Within DFT-HSE06, an Al vacancy near the interface of Al2O3 on Al0.25Ga0.75N(0001) (0.8 Å into the Al0.25Ga0.75N from interface 1, the Ga face, (0001), of Al0.25Ga0.75N against Al2O3, at a site bonded to 3 N + 1 O) (remark: one site in one model; this method missed its lab check) is found to have a Fermi contact coupling of 14N at the atom carrying the most spin, charge state -1 of 17.7 MHz. Within DFT-HSE06, an interfacial N dangling bond backed by two Si and one Ga, with H added, in Si3N4 on the polar faces of Al0.25Ga0.75N (1.1 Å into the amorphous Si3N4 from interface 1, the metal face, (0001), of Al0.25Ga0.75N against Si3N4) (remark: one site in one model; this method missed its lab check) is found to have a Fermi contact coupling of 14N at the atom carrying the most spin, charge state +1 of 28.3 MHz. Within DFT-HSE06, interstitial O near the interface of SiO2 on the polar faces of GaN (0.2 Å into the GaN from interface 1, the Ga face, (0001), of GaN against SiO2, bonded to 4 Ga at charge +2, bonded to 3 Ga at charge -2) (remark: one site in one model; the defect moves or rebonds away from this site; its depth differs with its charge; this method missed its lab check) is found to have a Fermi contact coupling of 14N at the atom carrying the most spin, charge state +1 of 36.5 MHz.